Compound	Space group	Case	Functional	Remark	Result	lab value
SeS	P4/mmm	-	LDA	-	cell volume per atom 19 Å³ per atom	-
tetragonal rutile stannic oxide	-	Al_Sn center, 1 of 8 replaced	r2SCAN	-	unit-cell parameter a 4.732 Å; length of lattice vector c 3.163 Å; ⟨d⟩ from the doped site to its 6 NNs 1.947 Å; relative change in volume per atom -2.788 %	-
hexagonal Zr₃Hf	P6̄m2, #187	(112̄0) surface plane, 6.4 Å thick	r2SCAN	doubtful: it includes the strain energy of another functional's geometry	surface formation energy 1.9 J m⁻²	-
monoclinic SnGe₄STe₄	Cm, #8	(010) surface plane, 6.3 Å thick	WC	-	valence band maximum below the vacuum level 4.9 eV	-
orthorhombic NiB (nickel monoboride)	Cmcm, #63	(001) surface plane, 8.9 Å thick	r2SCAN+rVV10	doubtful: it includes the strain energy of another functional's geometry	surface formation energy 3.0 J m⁻²	-
Nb4TiN5	I4/mmm	(110) surface, 4.4 Å film	PBE	-	vacuum work function 3.1 eV	-
trigonal AlIn₂PSb₂	P3m1, #156	neutral V_In center (next to 1 P and 3 Sb), supercell size: 24 atoms, reference: pure elements	PBE	doubtful: it includes the strain energy of another functional's geometry	energy of formation 1.0 eV	-
4H-zinc(II) sulfide	-	-	PBEsol+D3	-	computed widest band gap in the vicinity of the Fermi level 2.353 eV; computed highest occupied to lowest unoccupied eigenvalue gap 2.353 eV	band gap = 3.85 eV (4H)
trigonal ZnCdMg₂S₄	P3m1, #156	-	SevenNet-0+D3(BJ) (machine-learned potential)	-	frequency of the lowest Γ-point optical mode (negative values denote imaginary frequencies) 39.06 cm⁻¹	-
MnP2GeSe6	-	sheet	PBEsol	-	valence band maximum below the vacuum level 4.9 eV	-
CdCl2-type cobalt dichloride	-	2D sheet, 2 layers thick	LAK	-	CBM depth below vacuum 5.3 eV	-
monoclinic Li₄H₈O₄I₂BrCl	Pm, #6	-	PBEsol	-	effective mass of electrons 0.36 m_0	-